{"compound": "MgS (magnesium sulphide)", "space_group": "F-43m", "method": "r²SCANh", "calculated smallest valence-to-conduction band separation at the same k-point [eV]": 4.73, "crystallographic density Dx [g/cc]": 2.07, "experimental value": "MgS (cubic, Fm-3m): density = 2.68 g/cm³ (298 K)"}
{"compound": "KLaF4 (potassium lanthanum fluoride)", "space_group": "I41/amd", "method": "HSE06", "calculated smallest valence-to-conduction band separation at the same k-point [eV]": 9.33}